First-principles data

Zr2TaC3 (Pnma) by r2SCAN => average Bader charge of Zr 1.99 e, average Bader charge of Ta 2.02 e, average Bader charge of C -2.00 e